| Formula | Symmetry | System | Theory | Result |
|---|---|---|---|---|
| ScSbO4 | P2/c, No. 13 | - | r²SCAN | magnetic moment per atom 0.00 Bohr magnetons per atom |
| Ti2MoC2N (20-21) surface | P63/mmc, No. 194 | - | r²SCAN | surface energy per unit area 2.42 J m-2 |
| MgRhBi | Pnma | - | r2SCAN+rVV10 | mean atomic volume 20.8 A^3/atom |
| skippenite (Bi2TeSe2) | R-3m, No. 166 | - | AMSET without the carriers' screening of phonons (r2SCAN's bands fitted to HSE06's, with spin-orbit coupling) | μn from AMSET at 900 K and 10¹⁹ electrons/cm³ 67 cm²/Vs |
| Zn2InSbO6 | R3, No. 146 | temperature: 300, bands: hse06, carriers: electrons, doping: 19 | derived from HSE06 and from r2SCAN's bands fitted to HSE06's (with spin-orbit coupling) | calculated band gap with SOC 3.11 eV |
| Cs2I4O11 | P21, No. 4 | - | HSE | calculated bandgap 4.48 eV |
| CoAlB2O6 | R-3, No. 148 | temperature: 300 | Boltzmann equation in PET-MAD, on a structure that the potential relaxed and DFT didn't | wave-like tunneling fraction of κL at 300 K from the Boltzmann transport equation with a machine learning potential 0.72 %; relative contribution of four-phonon processes to the scattering of heat-carrying modes at 300 K, from the Boltzmann transport equation with a machine-learned potential 2.2 %; phonon mean free path at 50% cumulative lattice thermal conductivity at 300 K (BTE, machine-learning potential) 62.8 nm; 300 K lattice thermal conductivity (LTC) along a from the Peierls–Boltzmann equation using a machine-learned potential 50.08 W/(m K); κL along b at 300 K (BTE, MLIP) 50.08 W/(m K); κL,c(300 K) from MLIP + phonon BTE 40.04 W/(m K) |
| GeSbS | Pnna | temperature: 600, bands: hse06, carriers: electrons, doping: 19 | phonons at Γ and the response to a field (r2SCAN+rVV10) | static dielectric constant εs (AMSET input) 11.6; effective polar-optical-phonon (POP) energy 18 meV |
| MoNF (0001) surface | P63mc, No. 186 | - | r2SCAN+D4 | surface energy per unit area 0.19 J m-2 |
| Hf2SiN4 | Fd-3m | (100) surface | r²SCAN | work function φ 4.74 eV |
| Na3BiSe3 | I-43m, No. 217 | - | DD-r2SCANH with spin-orbit coupling | calculated bandgap 2.65 eV |
| Ba10Mg2Al2OsTa2W3O30 | Immm, No. 71 | - | r2SCAN+U | formation energy from the elements -3.02 eV/atom |